DFT results

tetragonal Ti2WSi2 (P4/mbm) was studied in HISS, where its average DOS within approximately ±0.4 eV of the Fermi level equals 0.302 states/eV per atom.
Within HISS, Pt substituting for Ag in Au5Ag (P4/mmm) (1 in 4) is found to have an average DOS within approximately ±0.4 eV of the Fermi level of 0.220 states/eV per atom.
Within r2SCAN+D3(BJ)-ATM, a neutral Ru-on-Rh antisite (site 1 of 2) in RuRh3Al4 (Pmmm) (32-atom cell) is found to have an average DOS within approximately ±0.4 eV of the Fermi level of 0.215 states/eV per atom.
Within PBEsol, a neutral Te vacancy (4-fold site) in monoclinic Sc4AsTe4 (C2/m) (27-atom supercell) is found to have an average DOS within approximately ±0.4 eV of the Fermi level of 0.464 states/eV per atom.
Within WC, hexagonal Y3NiZn2Al3 (P-62m) is found to have an average DOS within approximately ±0.4 eV of the Fermi level of 0.660 states/eV per atom.
triclinic Ti2Mo8Ge3Si3 (P1) was studied in LDA, where its average DOS within approximately ±0.4 eV of the Fermi level equals 0.587 states/eV per atom.
Within r2SCAN+D3(BJ)-ATM, Cd incorporated on the Sn sublattice in rhombohedral Y4Zn3Sn (R-3m) (14.3% Cd-doped) is found to have an average DOS within approximately ±0.4 eV of the Fermi level of 0.634 states/eV per atom.
Ir incorporated on the Ni sublattice in L12 Ni3Sn (16.7% Ir-doped) was studied in r2SCAN, where its average DOS within approximately ±0.4 eV of the Fermi level equals 0.899 states/eV per atom.
Neutral antisite Pt on the Zr sublattice in hexagonal Zr3Ti2Pt3 (P63/mcm) (32-atom supercell) was studied in r2SCAN+D3(BJ)-ATM, where its average DOS within approximately ±0.4 eV of the Fermi level equals 0.900 states/eV per atom.
Within r2SCAN, a neutral Al vacancy in orthorhombic MnAl2 (Fddd) (24-atom supercell) is found to have an average DOS within approximately ±0.4 eV of the Fermi level of 0.599 states/eV per atom, a spin polarization near the Fermi level of -44.90 %, a total spin magnetic moment of the cell of 20.17 μB and a largest atomic spin magnetic moment of 3.118 μB.
Within vdW-DF-cx, Nb substituting for W (next to 8 W) in Ta4W5 (I4/mmm) (1 in 15) is found to have an average DOS within approximately ±0.4 eV of the Fermi level of 0.735 states/eV per atom.
monoclinic Mn3Co7Pt2 (Pm) was studied in PBEsol (remark: doubtful), where its average DOS within approximately ±0.4 eV of the Fermi level equals 1.354 states/eV per atom, its spin polarization near the Fermi level equals 47.95 % and its largest atomic spin magnetic moment equals 2.758 μB.